Simulation summary

At the GGA-PBEsol level, P substituting for Ti in ramsdellite TiO2 in Pnma (1 in 8) (remark: doubtful: the moment doesn't fit the electron count, so bands are partly filled on this k-mesh) shows a total spin moment per cell of 0.503 μ_B and a maximum local spin moment of 0.257 μ_B. According to r2SCAN+SOC, Cd substituting for In (site 1 of 2) in PtPd12In3 in P4/mmm (1 in 6) (remark: doubtful: it includes the strain energy of another functional's geometry) has a substitution energy of 0.8 eV. According to HSE, the (11-20) surface of SrPtAl2 in R-3m (8.6 Å film) has a work function φ of 3.7 eV. At the GGA-PBEsol level, Ca3RhSn3 in C2/m shows a lowest optical-branch frequency at the BZ center (negative for an imaginary mode) of 48.38 cm^-1. At the PET-OMat-S (machine-learned potential) level, the (100) surface of MnFe2Ni3 in P4/nmm (7.0 Å film) shows a surface energy of 2.3 J/m2. At the r²SCAN level, a neutral N vacancy (site 2 of 2) in Hf8Ga2C3N3 in P-3m1 (48-atom cell) shows an average DOS within approximately ±0.4 eV of the Fermi level of 0.288 states/eV per atom. According to HISS, Si substituting for N (site 1 of 4) in HfTi5N4O6 in Cm (1 in 12) (remark: doubtful) has a calculated largest energy gap near the Fermi level of 1.708 eV. At the SCAN+rVV10 level, PtAu4Cu5 in P4/mmm shows an average DOS within approximately ±0.2 eV of the Fermi level of 0.308 states/eV per atom. According to WC, Ga substituting for Mg in BaMgH4 in Cmcm (1 in 8) (remark: doubtful: it includes the strain energy of another functional's geometry) has a substitution energy of 2.1 eV. According to HSE, the (100) surface of Cd5SSe4 in I-4 (4.8 Å film) has a calculated Eg (direct) of 2.656 eV. At the MS-PBEl level, substitutional antimony in body-centered cubic Nb (1 in 54) shows an average DOS within approximately ±0.4 eV of the Fermi level of 1.306 states/eV per atom. According to HSE, the (11-20) surface of MgCdSeTe in R3m (4.4 Å film) has an average distance from each atom to its closest neighbor of 2.586 Å, a film thickness t from the outermost nuclear positions of 2.990 Å and a minimum distance between any two atoms of 2.496 Å. At the vdW-DF-cx level, the (100) surface of SrTaIr2Al in I-4m2 (8.4 Å film) shows a work function φ of 3.2 eV. At the r2SCAN+rVV10 level, the (100) surface of CuHg2BS4 in I-4 (13.6 Å film) shows a calculated Eg (direct) of 0.802 eV. According to HSE, the (110) surface of Fe3Co2 in P4/mmm (5.9 Å film) has a calculated Eg of 0.0 eV. At the r2SCAN+rVV10 level, 1T-ZrTe2 in P-3m1 shows an average DOS within approximately ±0.4 eV of the Fermi level of 0.253 states/eV per atom.